Simulation summary

At the r2SCAN+rVV10 level, Ir2WO7 (iridium tungsten oxide) in P2_1 shows a V/N of 11.0 Å³ per atom.

According to r2SCAN+rVV10, GeMoO5 in P2_1/c has a V/N of 10.7 Å³ per atom.